First-principles data

With r²SCAN, we obtain for the (101) surface plane of ZrNi<sub>2</sub>B<sub>2</sub>C (space group I4/mmm, No. 139) (no spin) a surface energy of 2.33 J/m2.
Calculations on WMo<sub>3</sub>Re<sub>4</sub> (space group Pmm2, No. 25) with PBEsol with the coupling to phonons yield an electronic specific heat coefficient γ of 42.07 mJ/(mol K²).
Calculations on NaScTi<sub>2</sub>O<sub>6</sub> (space group P2<sub>1</sub>/m, No. 11) with PBE0 yield a total magnetic moment per atom of 0.00 Bohr magnetons per atom.
Calculations on the (21-30) surface of Ta2OsAl3 (space group P63/mmc) with PBEsol yield a surface energy of 2.27 J/m2.
Calculations on GeB<sub>2</sub>O<sub>5</sub> (space group P1, No. 1) with HSE06 yield a computed lowest direct bandgap of 6.83 eV, a computed SOC-corrected band gap of 6.81 eV, a volumetric mass density of 2.28 g cm⁻³ and an energy above the lowest-energy combination of other phases of 49 meV per atom.
Calculations on CaWON<sub>2</sub> (space group P2<sub>1</sub>, No. 4) with r²SCAN with spin-orbit coupling yield a r2SCAN overall share of conduction-band-edge spins along a single axis of 75 % and a valley splitting at the valence band maximum (r2SCAN) of 8 meV.
Calculations on MgAu4Cd3 (space group Im-3m) with r²SCAN yield a spin polarization P of the electric current (P < 0 for minority spin) of 0.00 %, a minimum plasma energy ħω_p over all directions of 8.54 eV, a maximum plasma frequency over all directions of 8.54 eV, a resistivity–MFP product of 10.0 10⁻¹⁶ Ω m², a best-axis ρλ product of 10.0 10⁻¹⁶ Ω m² and a resistivity–mean free path product along the least favorable axis of 10.0 10⁻¹⁶ Ω m².
With HSE06, we obtain for TlYCdTe<sub>3</sub> (space group Cmcm, No. 63) a computed energy band gap of 1.96 eV.
With PBEsol+DMFT at 600 K, paramagnetic, we obtain for Sr<sub>3</sub>LaFe<sub>2</sub>Mo<sub>2</sub>O<sub>12</sub> (space group P-4, No. 81) (double counting: following, kelvin: 600) a DMFT-calculated electronic gap of the paramagnet of 0.0 eV, a largest long-lived local moment along one axis in paramagnetic DMFT of 4.71 Bohr magnetons and a max. local √⟨m_z²⟩ (DMFT) of 4.74 Bohr magnetons.
With r²SCAN, we obtain for Ga<sub>4</sub>SbSi<sub>3</sub>P<sub>3</sub>N<sub>12</sub> (space group P-43n, No. 218) a bulk modulus of 176 GPa.
With r²SCAN, we obtain for IrPTe (space group Pca2<sub>1</sub>, No. 29) (temperature: 300) a phonon thermal conductivity along the c axis at 300 K from r2SCAN Boltzmann transport calculations of 33.90 W/(m·K) and a lattice thermal conductivity enhancement on isotopic purification at 300 K (r2SCAN) of 9.9 %.
Calculations on Lu<sub>5</sub>BiPtSn<sub>5</sub>O<sub>21</sub> (space group P-3m1, No. 164) with r²SCAN yield a shear elastic modulus of 102 GPa and an E of 260 GPa.
With r²SCAN+rVV10, we obtain for the (114) surface plane of ZnIn<sub>2</sub>SnAs<sub>4</sub> (space group I-4, No. 82) a surface energy of 0.84 J/m2.
With HSE06, we obtain for Hf<sub>3</sub>As<sub>4</sub> (space group I-43d, No. 220) a volumetric mass density of 10.45 g cm⁻³ and an energy above the lowest-energy combination of other phases of 108 meV per atom.
Calculations on LiNi<sub>2</sub>Al (space group Fm-3m, No. 225) with r²SCAN yield a mean atomic volume of 11.1 Å3/atom.
Calculations on Na<sub>3</sub>CaFe<sub>2</sub>(PO<sub>4</sub>)<sub>3</sub> (space group C2/c, No. 15) with r²SCAN+U yield a formation energy from the elements of -2.49 eV atom⁻¹.